Simulation summary

GGA-PBEsol predicts that W2V [I4/mmm] (+4.5% shear strain between [001] and [110]) has a lowest optical phonon at the zone centre (negative if imaginary) of 164.7 cm⁻¹. r2SCAN meta-GGA predicts that InAl3Sb2P2 [P3m1] (+1.5% uniaxial strain along [1-100]) has a lowest optical phonon at the zone centre (negative if imaginary) of 42.24 cm⁻¹. optB88-vdW predicts that delafossite PdCoO2 [R-3m] has a volume of 10.6 Å³ per atom. TM predicts that Ag3CuTi2 [P-6m2] (-1.5% biaxial strain in the (11-20) plane) has a density of states within about 0.2 eV of the Fermi level of 0.734 states/eV per atom, an energy relative to the unstrained cell of 6.477 meV/atom and a mean in-plane stress, positive in tension of -4.141 GPa. r²SCANh gives defect chalcopyrite CdGa2Se4 [I-4] a theoretical band gap of 2.50 eV. In experiments on CdGa2Se4 (I-4), the band gap is 2.43 eV (single crystal, photoelectric measurements). HSE06+D3(BJ) predicts that ordered TiS1.25Te0.75 [P3m1] has a volume of 20.7 Å³ per atom. HSE06 hybrid DFT predicts that AgSrSb [P6_3/mmc] (remark: doubtful: it includes the strain energy of another functional's geometry) has a formation energy of -0.86 eV per atom. HSE06+BSE gives BaPbTi2O6 [Pmm2] a binding energy of the lowest direct exciton of 0.388 eV and a refractive index at 589 nm with excitons of 2.467. HSE06 hybrid DFT gives Mo2YLaN6 [Amm2] (-2.25% biaxial strain in the (010) plane) a theoretical smallest direct gap of 1.670 eV. HSE06 hybrid DFT predicts that In2ScAlN4 [I4/mmm] (at 8 GPa) has a lowest optical phonon at the zone centre (negative if imaginary) of -147.0 cm⁻¹. WC predicts that IrW3 [Pm-3n] has a theoretical band gap of 0.00 eV. Experiment gives IrW3 (phase not stated) a band gap of 0 eV (a metal, no gap). DFT-LDA predicts that TiWRu2 [Cmcm] (remark: doubtful: it includes the strain energy of another functional's geometry) has a formation energy of -0.29 eV per atom. PET-MAD-S 1.6 (machine-learned potential) predicts that RuCuAl [P4/nmm] has a formation energy of -0.30 eV per atom. r2SCAN meta-GGA predicts that CsNa2BiBr6 [R3] (+2.4% biaxial strain in the (0001) plane) has a lowest optical phonon at the zone centre (negative if imaginary) of 27.78 cm⁻¹, a mean electronic relative permittivity of 3.173, a long-wavelength refractive index (mean over directions) of 1.781 and a birefringence (extraordinary less ordinary index) of -0.025. MS2 gives ScHfGa6 [P4/mmm] a formation energy of -0.51 eV per atom. SOGGA11 gives PtRh2Sc3 [P4/mmm] (remark: doubtful) a density of states within about 0.2 eV of the Fermi level of 0.444 states/eV per atom.